According to HSE06 ΔSCF on r²SCAN+rVV10 geometries, an O atom (in C5HF6O2, which has no bond to the surface; bonded to C; accepting 2 H bonds from O; one of 2 alike) of reacted hexafluoroacetylacetone (enol) (split into C5HF6O2 (with no bond to the surface) and H (on O)) on (0001) face of GaN with three quarters of its outermost gallium atoms bound to OH and the remainder to H2O (θ = 0.95 nm⁻²) (remark: its lab check passed, but had no case like this; the slab has an unscreened polarization field; the surface is metastable, as it has a lower form; the slab's own field lowers the top's lines by roughly 0.2 eV against the substrate's; other products may be lower) has an O 1s binding energy (referenced to the vacuum level of the adsorbate-free surface, calibrated to one measured line) of 536.39 eV. At the r²SCAN ΔSCF on r²SCAN+rVV10 geometries level, a surface O atom (bonded to Si, and to V of the adsorbate; 0.3 Å below the adsorbate-free surface's top heavy atom) beside the adsorbed product of the step O-V(NMe2)3* + H2O → O-V(NMe2)2(OH)* + HNMe2 (earlier: V(NMe2)4 binds at O-H and loses NMe2 as HNMe2) on SiO2(101) (α-cristobalite, single SiOH: 4.9 nm⁻²) (θ = 0.61 nm⁻²) (remark: its lab check passed, but had no case like this; the product may have lower forms) shows an O 1s binding energy (referenced to the vacuum level of the adsorbate-free surface, calibrated to one measured line) of 536.68 eV, an oxygen 1s core-electron binding energy shift (ΔCEBE) from the same level in the substrate of -1.30 eV, an initial-state contribution to the O 1s core-level shift relative to the substrate peak of -0.39 eV and a final-state component of the O 1s CLS (referenced to the substrate line) of -0.91 eV.